First-principles data

harmonic transition-state theory on optB88-vdW//rev-vdW-DF2 gives the reaction Ru(PhEt)(chd)* → Ru(PhEt)* + chd* on Ru(10-15) precovered with 5.9 O per nm² (1.69 nm² cell, PhEt: ethylbenzene, chd: 1,3-cyclohexadiene) (remark: the same calculation in rev-vdW-DF2 missed its lab check on clean surfaces' barriers; the barrier may be far too high, as the path may not begin at the reactant's lowest pose; the layer rearranges into a higher form than its reference, and a lower one may exist; the search may have missed a lower arrangement of the layer; only an estimate, as no saddle converged; may be too fast, as any rise to the separated fragments isn't counted) a log10 γ (reaction probability per gas-phase collision with the surface, no blocking by the layer, 300 °C) of 0.0.